| formula | space group | case | functional | remark | surface energy [J/m2] | measured |
|---|---|---|---|---|---|---|
| orthorhombic BaCu2Te2(010) surface | Pnma | 4.4 Å film | PBEsol | - | 0.4 | - |
| LaBiO3 | P21/c | (010) surface, 9.5 Å film | PBEsol | - | 0.3 | - |
| tetragonal Mn2Fe3Pd3Ni2(110) surface | P4mm | 5.7 Å film | r²SCAN | not the ground state | 1.8 | - |
| cubic NaReF6(110) surface | Fm-3m | 8.9 Å film | r2SCAN+D3(BJ)-ATM | doubtful: it includes the strain energy of another functional's geometry | 0.1 | - |
| hexagonal MgO(11-20) surface | P63mc | 4.9 Å film | SCAN | doubtful: it includes the strain energy of another functional's geometry | 1.6 | MgO (Fm-3m): mean surface energy 1.2 J/m² (approximate experimental value) |
| hexagonal Sc2CS(11-20) surface | P63/mmc | 3.4 Å film | rev-vdW-DF2 | doubtful: it includes the strain energy of another functional's geometry | 1.5 | - |
| tetragonal CaAu2GaGe(100) surface | P4/nmm | 4.3 Å film | PET-OMAD-S (machine-learned potential) | - | 0.8 | - |
| tetragonal SrH4N2(001) surface | I41/amd | 13.6 Å film | WC | doubtful: it includes the strain energy of another functional's geometry | 0.4 | - |
| CaZnPH | P63mc | (11-20) surface, 7.9 Å film | r2SCAN+rVV10 | - | 0.9 | - |
| orthorhombic Ca2GeS4(001) surface | Fddd | 3.8 Å film | r2SCAN+D3(BJ) | - | 0.6 | - |
| tetragonal TiTaSb(001) surface | I4/mmm | 14.3 Å film | PET-OMat-S (machine-learned potential) | - | 0.6 | - |
| tetragonal AgCuAl(100) surface | I4mm | 4.7 Å film | EAM (force field) | - | 1.3 | - |
| tetragonal ZrRhPdAl(100) surface | I-4m2 | 8.3 Å film | AM05 | doubtful: it includes the strain energy of another functional's geometry | 2.0 | - |
| hexagonal Hf2AlB6(10-10) surface | P6/mmm | 18.5 Å film | r2SCAN+SOC | doubtful: it includes the strain energy of another functional's geometry | 3.4 | - |
| cubic HfZrMoIr(110) surface | F-43m | 9.2 Å film | MACE-MPA-0 (machine-learned potential) | - | 2.2 | - |
| monoclinic In5NP3As(010) surface | Cm | 6.1 Å film | PET-OMAD-S+D3(BJ) (machine-learned potential) | - | 1.0 | - |